Computed values

Crystal & Case & Method & Remark & Result \\
\hline
C_3≡Si• defect near the interface of SiO$_{2}$ on the polar faces of 4H-SiC & 0.8 Å into the 4H-SiC from interface 1, the Si face, (0001), of 4H-SiC against SiO2, total charge -1, reaction: Si-H + H in a bond of the channel → bare Si + H2 & HISS + transition-state theory with a kT/h prefactor & one path at one site in one model; the bonds that change differ from those named; an end point may not be fully relaxed; more than one step, with one saddle converged; the reactants have a lower arrangement; the same calculation in HSE06 missed its lab check & log10 of the zero-point-corrected forward rate per second (at 125 °C) 9.9; log10 of the zero-point-corrected forward rate per second (at 400 °C) 11.4 \\
Si dangling bond with one back bond each to Ge, O and Si near the SiO$_{2}$/Si$_{0.5}$Ge$_{0.5}$(001) interface (Si$_{0.5}$Ge$_{0.5}$ strained to Si) & 0.7 Å into the Si0.5Ge0.5 from interface 2, total charge 0, reaction: Si-H → bare Si + H in a nearby bond & r2SCAN + transition-state theory with a kT/h prefactor & one path at one site in one model; the same calculation in HSE06 missed its lab check & log10 of the zero-point-corrected forward rate per second (at 125 °C) -22.5; log10 of the zero-point-corrected forward rate per second (at 400 °C) -7.8; log10 of the zero-point-corrected reverse rate per second (at 125 °C) 3.9; log10 of the zero-point-corrected reverse rate per second (at 400 °C) 7.8 \\
a regular Si-O bond near the interface of HfO2/SiO2 on Si(001) & 1.7 Å into the amorphous SiO2 from interface 1, the upper (001) face of Si against SiO2, total charge 0, reaction: among the atoms of Si-O + H2, a step that breaks Hf-H and H-H and forms O-H and Si-H & HISS + transition-state theory with a kT/h prefactor & one path at one site in one model; a more direct path may be much lower; not checked against measurements & log10 of the zero-point-corrected forward rate per second (at 125 °C) -26.6; log10 of the zero-point-corrected forward rate per second (at 400 °C) -10.3; log10 of the zero-point-corrected reverse rate per second (at 125 °C) 0.9; log10 of the zero-point-corrected reverse rate per second (at 400 °C) 6.0 \\
O dangling bond (backed by one Ge) near the interface of GeO2 on Ge(001) & 5.0 Å into the amorphous GeO2 from interface 2, total charge 0, reaction: O-H + H′2 → O-H′ + HH′ & HISS + transition-state theory with a kT/h prefactor & one path at one site in one model; not checked against measurements & log10 of the zero-point-corrected forward rate per second (at 125 °C) -25.3; log10 of the zero-point-corrected forward rate per second (at 400 °C) -9.4; log10 of the zero-point-corrected reverse rate per second (at 125 °C) -25.3; log10 of the zero-point-corrected reverse rate per second (at 400 °C) -9.4 \\
In dangling bond (backed by two As and two O) near the interface of Al2O3 on In-terminated InAs(001) & 1.0 Å into the InAs from interface 1, the upper cation-terminated (001) face of InAs against Al2O3, total charge 0, reaction: In• + H2 → In-H + H & r2SCAN+rVV10 + transition-state theory with a kT/h prefactor & one path at one site in one model; the released atom ends up bonded, not free; may include a change elsewhere in the stack; a carrier stays in the bands, so the reacting atoms have another charge; not checked against measurements & log10 of the zero-point-corrected forward rate per second (at 125 °C) -8.9; log10 of the zero-point-corrected forward rate per second (at 400 °C) 0.2; log10 of the zero-point-corrected reverse rate per second (at 125 °C) 5.2; log10 of the zero-point-corrected reverse rate per second (at 400 °C) 8.6 \\
oxygen vacancy near the a-Al$_{2}$O$_{3}$/a-InGaZnO$_{4}$ interface & 1.4 Å into the amorphous Al2O3 from interface 2, total charge +2, reaction: H in the O vacancy + H on a nearby anion → the vacancy + H2 & r2SCAN + transition-state theory with a kT/h prefactor & one path at one site in one model; the start differs between HSE06 and r2SCAN; not checked against measurements & log10 of the zero-point-corrected forward rate per second (at 125 °C) -2.2; log10 of the zero-point-corrected forward rate per second (at 400 °C) 4.2 \\
oxygen vacancy near the a-Al$_{2}$O$_{3}$/a-InGa$_{3}$Zn$_{2}$O$_{8}$ interface & 1.2 Å into the amorphous Al2O3 from interface 1, total charge 0, reaction: the O vacancy + H2 → 2 H on its cations & r2SCAN+rVV10 + transition-state theory with a kT/h prefactor & one path at one site in one model; not checked against measurements & log10 of the zero-point-corrected forward rate per second (at 125 °C) 6.2; log10 of the zero-point-corrected forward rate per second (at 400 °C) 9.2 \\
near-interface Si dangling bond with one Si–Si and two Si–O back bonds in a stack of SiO$_{2}$ on Si$_{0.75}$Ge$_{0.25}$(110) coherently strained to Si & 1.4 Å into the amorphous SiO2 from interface 1, total charge 0, reaction: Si-H + H′2 → Si-H′ + HH′ & r2SCAN+rVV10 + transition-state theory with a kT/h prefactor & one path at one site in one model; the same calculation in HSE06 missed its lab check & log10 of the zero-point-corrected forward rate per second (at 125 °C) -10.9; log10 of the zero-point-corrected forward rate per second (at 400 °C) -0.9; log10 of the zero-point-corrected reverse rate per second (at 125 °C) -17.1; log10 of the zero-point-corrected reverse rate per second (at 400 °C) -4.6 \\
a Si dangling bond (backed by three Si) near the interface of SiO2 on Si(001) (model 3) & 0.8 Å into the Si from interface 2, total charge -1, reaction: Si-H + H in a bond of the channel → bare Si + H2 & HISS + transition-state theory with a kT/h prefactor & one path at one site in one model; the bonds that change differ from those named; the reactants have a lower arrangement; the same calculation in HSE06 missed its lab check & log10 of the zero-point-corrected forward rate per second (at 125 °C) 0.9; log10 of the zero-point-corrected forward rate per second (at 400 °C) 6.0 \\
AsGaIn≡As• near Al$_{2}$O$_{3}$ on As-terminated In$_{0.5}$Ga$_{0.5}$As(001) & 1.4 Å into the In0.5Ga0.5As from interface 2, the lower As-terminated (001) face of In0.5Ga0.5As against Al2O3, total charge 0, reaction: among the atoms of As• + HF, a step that breaks As-H and forms As-H & r2SCAN + transition-state theory with a kT/h prefactor & one path at one site in one model; a more direct path may be much lower; more than one step, with one saddle converged; not checked against measurements & log10 of the zero-point-corrected forward rate per second (at 125 °C) -10.9; log10 of the zero-point-corrected forward rate per second (at 400 °C) -0.9 \\
•Si≡Si3 defect near the Si$_{2}$N$_{2}$O/Si(001) interface & 1.0 Å into the Si from interface 2, total charge 0, reaction: Si-H + H′2 → Si-H′ + HH′ & r2SCAN + transition-state theory with a kT/h prefactor & one path at one site in one model; the same calculation in HSE06 missed its lab check & log10 of the zero-point-corrected forward rate per second (at 125 °C) -10.4; log10 of the zero-point-corrected forward rate per second (at 400 °C) -0.7; log10 of the zero-point-corrected reverse rate per second (at 125 °C) -10.4; log10 of the zero-point-corrected reverse rate per second (at 400 °C) -0.6 \\
O dangling bond backed by a single Hf near the interface of amorphous HfO$_{2}$ deposited on monolayer WSe$_{2}$ & 1.2 Å into the amorphous HfO2 from interface 1, total charge 0, reaction: O-H + H′2 → O-H′ + HH′ & HSE06+D3(BJ) + transition-state theory with a kT/h prefactor & one path at one site in one model; more than one step, with one saddle converged; not checked against measurements & log10 of the zero-point-corrected forward rate per second (at 125 °C) 2.3; log10 of the zero-point-corrected forward rate per second (at 400 °C) 6.9; log10 of the zero-point-corrected reverse rate per second (at 125 °C) 2.3; log10 of the zero-point-corrected reverse rate per second (at 400 °C) 6.9 \\
Ge•(Si₂Ge) dangling bond near the relaxed Si$_{0.25}$Ge$_{0.75}$(001)/SiO$_{2}$ boundary & 1.4 Å into the Si0.25Ge0.75 from interface 1, total charge 0, reaction: Ge• + HF → Ge-F + H & HISS + transition-state theory with a kT/h prefactor & one path at one site in one model; the released atom ends up bonded, not free; not checked against measurements & log10 of the zero-point-corrected forward rate per second (at 125 °C) -8.8; log10 of the zero-point-corrected forward rate per second (at 400 °C) 0.3; log10 of the zero-point-corrected reverse rate per second (at 125 °C) -4.5; log10 of the zero-point-corrected reverse rate per second (at 400 °C) 2.8 \\
regular network Si-O bond near the interface of a-InGaZnO$_{4}$ with an a-SiO$_{2}$ overlayer & 0.4 Å into the amorphous InGaZnO4 from interface 1, total charge 0, reaction: Si-O + H2 → Si-H + H-O & HISS + transition-state theory with a kT/h prefactor & one path at one site in one model; not checked against measurements & log10 of the zero-point-corrected forward rate per second (at 125 °C) -10.8; log10 of the zero-point-corrected forward rate per second (at 400 °C) -0.9; log10 of the zero-point-corrected reverse rate per second (at 125 °C) -10.0; log10 of the zero-point-corrected reverse rate per second (at 400 °C) -0.4 \\
oxygen vacancy (V_O) in the vicinity of the β-Ga$_{2}$O$_{3}$($\bar{2}$01)/amorphous SiO$_{2}$ interface & 1.0 Å into the β-Ga2O3 from interface 1, total charge +1, reaction: H in the O vacancy → the vacancy + H on a nearby anion & HSE06 + transition-state theory with a kT/h prefactor & one path at one site in one model; not checked against measurements & log10 of the zero-point-corrected forward rate per second (at 125 °C) -8.1; log10 of the zero-point-corrected forward rate per second (at 400 °C) 0.7; log10 of the zero-point-corrected reverse rate per second (at 125 °C) -17.0; log10 of the zero-point-corrected reverse rate per second (at 400 °C) -4.5 \\
normal In-O bond near the interface of amorphous Al$_{2}$O$_{3}$ on bixbyite In$_{2}$O$_{3}$(001) & 0.6 Å into the bixbyite In2O3 from interface 2, total charge 0, reaction: In-O + H2O → In-OH + H-O & r2SCAN + transition-state theory with a kT/h prefactor & one path at one site in one model; the reactants have a lower arrangement; not checked against measurements & log10 of the zero-point-corrected forward rate per second (at 125 °C) 6.3; log10 of the zero-point-corrected forward rate per second (at 400 °C) 9.2 \\